Calculated properties

rMGGAC run on Mg1 Sr1 Te2 (R-3m) finished: calculated energy band gap = 2.56 eV
HSE06+D3(BJ) run on CaThI4Br2 (C2) finished: calculated energy band gap = 3.68 eV
r²SCAN+rVV10 run on Ge1 O2 Sn1 (P4mm), -4.5% biaxial strain in the (001) plane finished: calculated energy band gap = 0.00 eV
DFT-HSE06 run on Mg1 O2 Zn1 (R3m), at 10 GPa finished: calculated energy band gap = 3.60 eV; vs experiment: Mg0.5Zn0.5O (alloy): band gap 4.5 eV (film)
DFT-PBEsol run on C4 V3 W1 (P-6m2) finished: calculated energy band gap = 0.00 eV
DFT-HSE06 run on Cu2 S2 Sn1 Te2 Zn1 (Fmm2), at 4 GPa finished: calculated energy band gap = 0.54 eV
DFT-HSE06 run on ZnCdHg2SeTe3 (Pmm2) finished: calculated energy band gap = 0.58 eV
DFT-HSE06 run on Li1 Sc1 Te2 (R3m) finished: calculated energy band gap = 1.44 eV
DD-r²SCANH run on Ag3 F1 Te1 (R3) finished: calculated energy band gap = 1.32 eV
DFT-HSE06 run on Ga2 In1 N4 Y1 (I-4) finished: calculated energy band gap = 2.42 eV
PBE0-1/3 run on Sr6Te2S3Se (C2) finished: calculated energy band gap = 3.92 eV
DFT-HSE06 run on As2 Cd2 Cs1 K1 (C2/m) finished: calculated energy band gap = 0.49 eV
r²SCAN+D4 run on Al2Cl2IBr3 (P1) finished: calculated energy band gap = 3.76 eV
HSEsol run on half-Heusler NbRuSb finished: calculated energy band gap = 1.00 eV
LDA+U run on Li1 O2 Y1 (P63/mmc) finished: calculated energy band gap = 3.43 eV
DFT-HSE06 run on Cd3 Si2 Sn2 Sr2 Zn1 (C2), on the lattice of Sr2ZnCd3Ge2Si2 finished: calculated energy band gap = 0.00 eV
GLLB-SC run on galena (PbS) (Fm-3m), +3% shear strain between [110] and [001] finished: calculated energy band gap = 0.78 eV; vs experiment: unstrained PbS (Fm-3m): band gap 0.4 eV (298 K)
DFT-r2SCAN run on In4 P4 Se1 Zn1 (R3m) finished: calculated energy band gap = 0.98 eV
HISS run on Ge2 Ta1 Ti2 Zr1 (P4mm) finished: calculated energy band gap = 0.00 eV
DFT-HSE06 run on BeO (beryllium monoxide) (F-43m) finished: calculated energy band gap = 8.67 eV; vs experiment: BeO (P63mc): band gap 10.6 eV
HSE12 run on TaNbMn (Imma), on the lattice of TaVMn (remark: doubtful: it relaxed to a cell whose proportions differ from the given one's by over 8%) finished: calculated energy band gap = 0.00 eV
DFT (LDA) run on InGa7Se6S2 (P3m1), -2% uniaxial strain along [11-20] finished: calculated energy band gap = 0.88 eV
r²SCAN+SOC run on hcp elemental cadmium (P63/mmc), at 3 GPa finished: calculated energy band gap = 0.00 eV; vs experiment: Cd (P63/mmc) at ambient pressure: band gap 0 eV (a metal, no gap)
DFT-PBEsol run on Al4 As1 P3 (I-42m), +1.2% uniaxial strain along [001] finished: calculated energy band gap = 1.23 eV